First-principles data

orthorhombic PtNiV in Imm2
functional: r²SCAN
plasma frequency ω<sub>p</sub>: 5.01 eV
root-mean-square Fermi velocity: 3.98 ×10⁵ m/s
figure of merit ρ<sub>0λ</sub>: 8.27 ×10⁻¹⁶ Ω m²
smallest intraband plasma frequency: 2.88 eV
maximum plasma frequency: 6.61 eV
ρ × λ (best axis): 4.86 ×10⁻¹⁶ Ω m²

rhombohedral AlGa<sub>8</sub>Pt<sub>6</sub> in R-3
functional: r²SCAN
plasma frequency ω<sub>p</sub>: 5.06 eV
root-mean-square Fermi velocity: 8.56 ×10⁵ m/s
figure of merit ρ<sub>0λ</sub>: 18.1 ×10⁻¹⁶ Ω m²
smallest intraband plasma frequency: 4.05 eV
maximum plasma frequency: 5.49 eV
ρ × λ (best axis): 15.7 ×10⁻¹⁶ Ω m²

RuFeSrAs2 in No. 119
functional: r²SCAN
plasma frequency ω<sub>p</sub>: 1.74 eV
root-mean-square Fermi velocity: 3.51 ×10⁵ m/s
figure of merit ρ<sub>0λ</sub>: 59.9 ×10⁻¹⁶ Ω m²
smallest intraband plasma frequency: 1.61 eV
maximum plasma frequency: 1.81 eV
ρ × λ (best axis): 52.1 ×10⁻¹⁶ Ω m²

monoclinic Bi<sub>5</sub>Sb<sub>2</sub>O<sub>12</sub> in C2/m
functional: r²SCAN
plasma frequency ω<sub>p</sub>: 1.69 eV
root-mean-square Fermi velocity: 4.57 ×10⁵ m/s
figure of merit ρ<sub>0λ</sub>: 80.0 ×10⁻¹⁶ Ω m²
smallest intraband plasma frequency: 0.86 eV
maximum plasma frequency: 2.52 eV
ρ × λ (best axis): 37.6 ×10⁻¹⁶ Ω m²

tetragonal AgRh<sub>3</sub>La<sub>2</sub>Ge<sub>4</sub> in P-4m2
functional: r²SCAN
plasma frequency ω<sub>p</sub>: 3.97 eV
root-mean-square Fermi velocity: 4.26 ×10⁵ m/s
figure of merit ρ<sub>0λ</sub>: 14.2 ×10⁻¹⁶ Ω m²
smallest intraband plasma frequency: 2.66 eV
maximum plasma frequency: 4.49 eV
ρ × λ (best axis): 11.3 ×10⁻¹⁶ Ω m²

Co2TmSi2 in No. 139
functional: r²SCAN
plasma frequency ω<sub>p</sub>: 4.08 eV
root-mean-square Fermi velocity: 4.75 ×10⁵ m/s
figure of merit ρ<sub>0λ</sub>: 15.0 ×10⁻¹⁶ Ω m²
smallest intraband plasma frequency: 3.50 eV
maximum plasma frequency: 5.04 eV
ρ × λ (best axis): 10.9 ×10⁻¹⁶ Ω m²

tetragonal Ga<sub>2</sub>CuIr<sub>2</sub>MnV<sub>2</sub> in P-4m2
functional: r²SCAN
plasma frequency ω<sub>p</sub>: 2.10 eV
root-mean-square Fermi velocity: 2.44 ×10⁵ m/s
figure of merit ρ<sub>0λ</sub>: 30.1 ×10⁻¹⁶ Ω m²
smallest intraband plasma frequency: 2.05 eV
maximum plasma frequency: 2.20 eV
ρ × λ (best axis): 29.3 ×10⁻¹⁶ Ω m²

tetragonal Sn<sub>2</sub>SbO<sub>6</sub> in P4<sub>2</sub>/mnm
functional: r²SCAN
plasma frequency ω<sub>p</sub>: 2.68 eV
root-mean-square Fermi velocity: 3.72 ×10⁵ m/s
figure of merit ρ<sub>0λ</sub>: 30.3 ×10⁻¹⁶ Ω m²
smallest intraband plasma frequency: 2.44 eV
maximum plasma frequency: 2.79 eV
ρ × λ (best axis): 26.7 ×10⁻¹⁶ Ω m²

NiPd8Al2 in Immm
functional: r²SCAN
plasma frequency ω<sub>p</sub>: 3.13 eV
root-mean-square Fermi velocity: 3.27 ×10⁵ m/s
figure of merit ρ<sub>0λ</sub>: 18.9 ×10⁻¹⁶ Ω m²
smallest intraband plasma frequency: 2.91 eV
maximum plasma frequency: 3.28 eV
ρ × λ (best axis): 18.3 ×10⁻¹⁶ Ω m²

triclinic W<sub>2</sub>Nb<sub>3</sub>Ta<sub>8</sub> in P-1
functional: r²SCAN
plasma frequency ω<sub>p</sub>: 5.34 eV
root-mean-square Fermi velocity: 4.31 ×10⁵ m/s
figure of merit ρ<sub>0λ</sub>: 8.04 ×10⁻¹⁶ Ω m²
smallest intraband plasma frequency: 5.05 eV
maximum plasma frequency: 5.71 eV
ρ × λ (best axis): 6.99 ×10⁻¹⁶ Ω m²

orthorhombic Ag<sub>11</sub>La<sub>3</sub> in Immm
functional: r²SCAN
plasma frequency ω<sub>p</sub>: 3.50 eV
root-mean-square Fermi velocity: 4.41 ×10⁵ m/s
figure of merit ρ<sub>0λ</sub>: 19.5 ×10⁻¹⁶ Ω m²
smallest intraband plasma frequency: 2.94 eV
maximum plasma frequency: 4.36 eV
ρ × λ (best axis): 13.2 ×10⁻¹⁶ Ω m²

orthorhombic Ru<sub>6</sub>Sc<sub>5</sub>Sb in Immm
functional: r²SCAN
plasma frequency ω<sub>p</sub>: 3.95 eV
root-mean-square Fermi velocity: 4.56 ×10⁵ m/s
figure of merit ρ<sub>0λ</sub>: 16.1 ×10⁻¹⁶ Ω m²
smallest intraband plasma frequency: 3.18 eV
maximum plasma frequency: 5.06 eV
ρ × λ (best axis): 10.7 ×10⁻¹⁶ Ω m²

tetragonal Bi<sub>2</sub>Ga<sub>2</sub>Cs in I4/mmm
functional: r2SCAN+rVV10
plasma frequency ω<sub>p</sub>: 3.66 eV
root-mean-square Fermi velocity: 11.5 ×10⁵ m/s
figure of merit ρ<sub>0λ</sub>: 42.6 ×10⁻¹⁶ Ω m²
smallest intraband plasma frequency: 0.51 eV
maximum plasma frequency: 4.47 eV
ρ × λ (best axis): 28.6 ×10⁻¹⁶ Ω m²

triclinic Al<sub>2</sub>Ga<sub>3</sub>Zn<sub>3</sub> in P-1
functional: r²SCAN
plasma frequency ω<sub>p</sub>: 9.25 eV
root-mean-square Fermi velocity: 13.0 ×10⁵ m/s
figure of merit ρ<sub>0λ</sub>: 7.87 ×10⁻¹⁶ Ω m²
smallest intraband plasma frequency: 8.34 eV
maximum plasma frequency: 10.23 eV
ρ × λ (best axis): 6.66 ×10⁻¹⁶ Ω m²

rhombohedral UB<sub>2</sub>C in R-3m
functional: r²SCAN
plasma frequency ω<sub>p</sub>: 1.82 eV
root-mean-square Fermi velocity: 2.30 ×10⁵ m/s
figure of merit ρ<sub>0λ</sub>: 38.0 ×10⁻¹⁶ Ω m²
smallest intraband plasma frequency: 1.73 eV
maximum plasma frequency: 1.86 eV
ρ × λ (best axis): 37.1 ×10⁻¹⁶ Ω m²

USn3 in Pm-3m
functional: r²SCAN
plasma frequency ω<sub>p</sub>: 5.54 eV
root-mean-square Fermi velocity: 6.44 ×10⁵ m/s
figure of merit ρ<sub>0λ</sub>: 11.4 ×10⁻¹⁶ Ω m²